Simulation summary

reaction Pt(CH3)2(cod)(g) + SiH4(g) → PtSi(s) + 5 C2H2(g) + 6 H2(g), cod: 1,5-cyclooctadiene
functional: r2SCAN+rVV10//rev-vdW-DF2
remark: this method missed its lab check, putting depositions too far uphill
ΔE_elec of reaction: 11.97 eV
ΔrG at 200 °C, pi = 1 bar for every gas: 4.42 eV
ΔrG at 300 °C, pi = 1 bar for every gas: 3.12 eV
ΔrG at 400 °C, pi = 1 bar for every gas: 1.80 eV

the reaction Ru(MeCp)2(g) + 5 chd(g) → Ru(s) + 5 C6H6(g) + 6 C2H4(g), chd: 1,3-cyclohexadiene
functional: r2SCAN+rVV10//rev-vdW-DF2
remark: this method missed its lab check, putting depositions too far uphill
ΔE_elec of reaction: 0.61 eV
ΔrG at 200 °C, pi = 1 bar for every gas: -3.46 eV
ΔrG at 300 °C, pi = 1 bar for every gas: -4.22 eV
ΔrG at 400 °C, pi = 1 bar for every gas: -4.99 eV

reaction Mo(CH2CHCHCH2)3(g) + 3/2 (CH3)3CNH2(g) → Mo(s) + 3/2 CH3C(CH2)CH3(g) + 3 CH3CHCH2(g) + 3/2 CH3CN(g)
functional: r2SCAN+rVV10//rev-vdW-DF2
remark: this method missed its lab check, putting depositions too far uphill
ΔE_elec of reaction: 0.94 eV
ΔrG at 200 °C, pi = 1 bar for every gas: -2.65 eV
ΔrG at 300 °C, pi = 1 bar for every gas: -3.33 eV
ΔrG at 400 °C, pi = 1 bar for every gas: -4.01 eV

IrH(PF3)4(g) + 1/2 HCOOH(g) → Ir(s) + 4 PF3(g) + 1/2 HCHO(g) + 1/2 H2O(g)
functional: RPBE//rev-vdW-DF2
remark: this method missed its lab check, putting depositions too far uphill
ΔE_elec of reaction: 1.84 eV
ΔrG at 200 °C, pi = 1 bar for every gas: -1.06 eV
ΔrG at 300 °C, pi = 1 bar for every gas: -1.61 eV
ΔrG at 400 °C, pi = 1 bar for every gas: -2.15 eV

reaction Ti(N(CH3)2)2Cl2(g) + 3 SiH4(g) → TiSi2(s) + 2 CH3NCH2(g) + SiCl2(g) + 7 H2(g)
functional: RPBE//rev-vdW-DF2
remark: this method missed its lab check, putting depositions too far uphill
ΔE_elec of reaction: 3.95 eV
ΔrG at 200 °C, pi = 1 bar for every gas: -0.09 eV
ΔrG at 300 °C, pi = 1 bar for every gas: -0.81 eV
ΔrG at 400 °C, pi = 1 bar for every gas: -1.54 eV

reaction TiCl4(g) + 3 Al(CH3)3(g) → Al3Ti(s) + 5/2 C2H6(g) + 4 CH3Cl(g)
functional: RPBE//rev-vdW-DF2
remark: this method missed its lab check, putting depositions too far uphill
ΔE_elec of reaction: 2.60 eV
ΔrG at 200 °C, pi = 1 bar for every gas: 2.36 eV
ΔrG at 300 °C, pi = 1 bar for every gas: 2.25 eV
ΔrG at 400 °C, pi = 1 bar for every gas: 2.17 eV

reaction 56/9 Al3Sc(s) + Sc(Me-amd)Cp2(g) → 14/3 Al4C3(s) + 47/9 ScH2(s) + 2 ScN(s) + 77/18 H2(g), Me-amd: N,N'-dimethylacetamidinate
functional: optB88-vdW//rev-vdW-DF2
remark: this method missed its lab check, putting depositions too far uphill
ΔE_elec of reaction: -13.52 eV
ΔrG at 200 °C, pi = 1 bar for every gas: -15.96 eV
ΔrG at 300 °C, pi = 1 bar for every gas: -16.01 eV
ΔrG at 400 °C, pi = 1 bar for every gas: -16.07 eV

the reaction Rh(C2H4)2(acac)(g) + 9 O2(g) → Rh(s) + 9 CO2(g) + 11/2 H2(g) + 2 H2O(g), acac: acetylacetonate
functional: r2SCAN+rVV10//rev-vdW-DF2
remark: this method missed its lab check, putting depositions too far uphill
ΔE_elec of reaction: -34.94 eV
ΔrG at 200 °C, pi = 1 bar for every gas: -39.32 eV
ΔrG at 300 °C, pi = 1 bar for every gas: -40.07 eV
ΔrG at 400 °C, pi = 1 bar for every gas: -40.83 eV

the reaction 3 [AlH(CH3)2]2(g) + 1/2 [ScCl3]2(g) → Al3Sc(s) + 3 Al(CH3)2Cl(g) + 6 CH4(g)
functional: r2SCAN+rVV10//rev-vdW-DF2
remark: this method missed its lab check, putting depositions too far uphill
ΔE_elec of reaction: -2.22 eV
ΔrG at 200 °C, pi = 1 bar for every gas: -4.96 eV
ΔrG at 300 °C, pi = 1 bar for every gas: -5.58 eV
ΔrG at 400 °C, pi = 1 bar for every gas: -6.19 eV

reaction Mo((CH3)3CN)2(N(CH3)2)2(g) + 2/3 Si3H8(g) → MoSi2(s) + 2 CH3C(CH2)CH3(g) + 2 CH3NCH2(g) + 14/3 H2(g) + N2(g)
functional: RPBE//rev-vdW-DF2
remark: this method missed its lab check, putting depositions too far uphill
ΔE_elec of reaction: 1.08 eV
ΔrG at 200 °C, pi = 1 bar for every gas: -4.84 eV
ΔrG at 300 °C, pi = 1 bar for every gas: -5.89 eV
ΔrG at 400 °C, pi = 1 bar for every gas: -6.95 eV

the reaction Ni(iPr-dad)2(g) + 3 AlH3(N(CH3)3)(g) → NiAl3(s) + 4 CH3CH(CH3)NCH2(g) + 3 N(CH3)3(g) + 5/2 H2(g), iPr-dad: 1,4-diisopropyl-1,4-diazabutadiene
functional: optB88-vdW//rev-vdW-DF2
remark: this method missed its lab check, putting depositions too far uphill
ΔE_elec of reaction: 0.02 eV
ΔrG at 200 °C, pi = 1 bar for every gas: -4.02 eV
ΔrG at 300 °C, pi = 1 bar for every gas: -4.86 eV
ΔrG at 400 °C, pi = 1 bar for every gas: -5.68 eV

the reaction 9 Mo(s) + Al(CH3)3(g) → Mo3Al(s) + 3 Mo2C(s) + 9/2 H2(g)
functional: r2SCAN+rVV10//rev-vdW-DF2
remark: this method missed its lab check, putting depositions too far uphill
ΔE_elec of reaction: -1.05 eV
ΔrG at 200 °C, pi = 1 bar for every gas: -3.31 eV
ΔrG at 300 °C, pi = 1 bar for every gas: -3.60 eV
ΔrG at 400 °C, pi = 1 bar for every gas: -3.91 eV

the reaction 2 Ir(CH2CHCH2)(CO)3(g) + 11 AlH3(N(CH3)3)(g) → Ir2Al9(s) + 2 AlH2(CH2CHCH2)(g) + 11 N(CH3)3(g) + 6 CO(g) + 29/2 H2(g)
functional: r2SCAN+rVV10//rev-vdW-DF2
remark: this method missed its lab check, putting depositions too far uphill
ΔE_elec of reaction: 0.15 eV
ΔrG at 200 °C, pi = 1 bar for every gas: -13.18 eV
ΔrG at 300 °C, pi = 1 bar for every gas: -15.73 eV
ΔrG at 400 °C, pi = 1 bar for every gas: -18.29 eV

reaction 82/3 CuAl2(s) + [Cu(iPr-amd)]2(g) → 16/3 Al4C3(s) + 88/3 CuAl(s) + 4 AlN(s) + 17 H2(g), iPr-amd: N,N'-diisopropylacetamidinate
functional: RPBE//rev-vdW-DF2
remark: this method missed its lab check, putting depositions too far uphill
ΔE_elec of reaction: -6.79 eV
ΔrG at 200 °C, pi = 1 bar for every gas: -17.88 eV
ΔrG at 300 °C, pi = 1 bar for every gas: -19.35 eV
ΔrG at 400 °C, pi = 1 bar for every gas: -20.84 eV

reaction Ni(EtCp)2(g) + 2 SiH3CH3(g) → NiSi2(s) + 2 cyclo[C(CCH2)CHCHCHCH](g) + 6 H2(g) + 2 CH3(g)
functional: RPBE//rev-vdW-DF2
remark: this method missed its lab check, putting depositions too far uphill
ΔE_elec of reaction: 7.81 eV
ΔrG at 200 °C, pi = 1 bar for every gas: 2.38 eV
ΔrG at 300 °C, pi = 1 bar for every gas: 1.47 eV
ΔrG at 400 °C, pi = 1 bar for every gas: 0.55 eV

reaction NbCp(CO)4(g) + Si2H6(g) → NbSi2(s) + 5/3 CH3CCH(g) + 4 CO(g) + 13/6 H2(g)
functional: r2SCAN+rVV10//rev-vdW-DF2
remark: this method missed its lab check, putting depositions too far uphill
ΔE_elec of reaction: 4.22 eV
ΔrG at 200 °C, pi = 1 bar for every gas: 0.08 eV
ΔrG at 300 °C, pi = 1 bar for every gas: -0.72 eV
ΔrG at 400 °C, pi = 1 bar for every gas: -1.51 eV

the reaction 19/6 NiAl(s) + NiCl2(g) → 5/6 Ni5Al3(s) + 1/3 [AlCl3]2(g)
functional: r2SCAN+rVV10//rev-vdW-DF2
remark: this method missed its lab check, putting depositions too far uphill
ΔE_elec of reaction: -3.07 eV
ΔrG at 200 °C, pi = 1 bar for every gas: -2.41 eV
ΔrG at 300 °C, pi = 1 bar for every gas: -2.28 eV
ΔrG at 400 °C, pi = 1 bar for every gas: -2.15 eV

the reaction W(CO)6(g) + 2 SiH3CH3(g) → WSi2(s) + 6 CO(g) + 2 H2(g) + 2 CH4(g)
functional: rev-vdW-DF2
remark: this method missed its lab check, putting depositions too far uphill
ΔE_elec of reaction: 3.12 eV
ΔrG at 200 °C, pi = 1 bar for every gas: -1.45 eV
ΔrG at 300 °C, pi = 1 bar for every gas: -2.33 eV
ΔrG at 400 °C, pi = 1 bar for every gas: -3.21 eV

reaction 3 Ir(acac)(CO)2(g) + SiHCl3(g) + H2(g) → Ir3Si(s) + 3 CH3C(O)CHCCH2(g) + 3/2 CO2(g) + 9/2 CO(g) + 3 HCl(g) + 3/2 H2O(g), acac: acetylacetonate
functional: optB88-vdW//rev-vdW-DF2
remark: this method missed its lab check, putting depositions too far uphill
ΔE_elec of reaction: 9.20 eV
ΔrG at 200 °C, pi = 1 bar for every gas: 2.21 eV
ΔrG at 300 °C, pi = 1 bar for every gas: 0.89 eV
ΔrG at 400 °C, pi = 1 bar for every gas: -0.43 eV

reaction 3/4 [Al(N(CH3)2)3]2(g) + IrCl(CO)3(g) → IrAl(s) + 1/2 Al(N(CH3)2)Cl2(g) + 4 CH3NCH2(g) + 3 CO(g) + 2 H2(g)
functional: r2SCAN+rVV10//rev-vdW-DF2
remark: this method missed its lab check, putting depositions too far uphill
ΔE_elec of reaction: 6.76 eV
ΔrG at 200 °C, pi = 1 bar for every gas: 0.27 eV
ΔrG at 300 °C, pi = 1 bar for every gas: -0.89 eV
ΔrG at 400 °C, pi = 1 bar for every gas: -2.05 eV

reaction Co(CO)3(NO)(g) + 3 H2O(g) → Co(s) + 3 CO2(g) + 3 H2(g) + NO(g)
functional: r2SCAN+rVV10//rev-vdW-DF2
remark: this method missed its lab check, putting depositions too far uphill
ΔE_elec of reaction: 1.38 eV
ΔrG at 200 °C, pi = 1 bar for every gas: -0.59 eV
ΔrG at 300 °C, pi = 1 bar for every gas: -0.89 eV
ΔrG at 400 °C, pi = 1 bar for every gas: -1.19 eV

the reaction WF6(g) + 3 H2(g) → W(s) + 6 HF(g)
functional: optB88-vdW//rev-vdW-DF2
remark: this method missed its lab check, putting depositions too far uphill
ΔE_elec of reaction: 3.24 eV
ΔrG at 200 °C, pi = 1 bar for every gas: 2.03 eV
ΔrG at 300 °C, pi = 1 bar for every gas: 1.70 eV
ΔrG at 400 °C, pi = 1 bar for every gas: 1.38 eV

the reaction 1/2 [CoCl2]2(g) + 3/2 Si2H6(g) → CoSi2(s) + SiCl2(g) + 9/2 H2(g)
functional: optB88-vdW//rev-vdW-DF2
remark: this method missed its lab check, putting depositions too far uphill
ΔE_elec of reaction: -2.45 eV
ΔrG at 200 °C, pi = 1 bar for every gas: -4.27 eV
ΔrG at 300 °C, pi = 1 bar for every gas: -4.60 eV
ΔrG at 400 °C, pi = 1 bar for every gas: -4.94 eV

the reaction Co(acac)3(g) + 3/2 SiH3Cl(g) → CoSi(s) + 9/4 CH3CHCHC(CH3)O(g) + 1/2 SiHCl3(g) + 15/4 CO(g) + 7/2 H2(g), acac: acetylacetonate
functional: optB88-vdW//rev-vdW-DF2
remark: this method missed its lab check, putting depositions too far uphill
ΔE_elec of reaction: 5.28 eV
ΔrG at 200 °C, pi = 1 bar for every gas: -0.98 eV
ΔrG at 300 °C, pi = 1 bar for every gas: -2.12 eV
ΔrG at 400 °C, pi = 1 bar for every gas: -3.25 eV